Crystal & Space group & Theory & Magnetization M [μ_B/atom] \\
\hline
Gd$_{3}$Pd$_{4}$Si$_{4}$ & No. 71 & r2SCAN+rVV10 & 0.0 \\